Calculated properties

r2SCAN with HSE06's shift run on zirconium scandium hafnium oxynitride glass (Sc/(Zr+Sc+Hf) = 0.32, Hf/(Zr+Sc+Hf) = 0.19, N/(N+O) = 0.09) (remark: a learned potential made the glass) finished: computed optical band gap E_g from the Tauc plot = 4.126 eV, refractive index n at λ = 633 nm = 2.221
r2SCAN with HSE06's shift run on Hf0.53Ti0.25Si0.22O2 glass (remark: a learned potential made the glass) finished: computed optical band gap E_g from the Tauc plot = 4.299 eV, refractive index n at λ = 633 nm = 2.043